When As replacing C in 3C-SiC (charge +1, no free-carrier scattering, 1e20 defects/cm³) is calculated with HSE06 (partly with r2SCAN force constants) + T-matrix and Boltzmann transport (remark: the same calculation in r2SCAN missed its lab check on dopants that give free carriers; the defect's scattering is probably a little low), the average rate of phonon scattering by defects at 2 THz from bond-stiffness changes alone is 0.040 ns⁻¹, the average rate of phonon scattering by defects at 3 THz from bond-stiffness changes alone is 0.23 ns⁻¹, the average rate of phonon scattering by defects at 4 THz from bond-stiffness changes alone is 0.93 ns⁻¹, the average rate of phonon scattering by defects at 6 THz from bond-stiffness changes alone is 8.1 ns⁻¹, the average rate of phonon scattering by defects at 8 THz from bond-stiffness changes alone is 82 ns⁻¹ and the average rate of phonon scattering by defects at 12 THz from bond-stiffness changes alone is 61 ns⁻¹.
We ran PBEsol (partly with r2SCAN force constants) + T-matrix and Boltzmann transport on Sb replacing Al in wurtzite AlN (charge -2, no free-carrier scattering, 1e20 defects/cm³) (remark: the same calculation in r2SCAN missed its lab check on dopants that give free carriers; the defect's scattering is probably a little low; from a small supercell, whose images affect the defect strongly) and found that its average rate of phonon scattering by defects at 2 THz from bond-stiffness changes alone is 3.7 ns⁻¹, its average rate of phonon scattering by defects at 3 THz from bond-stiffness changes alone is 86 ns⁻¹, its average rate of phonon scattering by defects at 4 THz from bond-stiffness changes alone is 120 ns⁻¹, its average rate of phonon scattering by defects at 6 THz from bond-stiffness changes alone is 210 ns⁻¹, its average rate of phonon scattering by defects at 8 THz from bond-stiffness changes alone is 210 ns⁻¹ and its average rate of phonon scattering by defects at 12 THz from bond-stiffness changes alone is 140 ns⁻¹.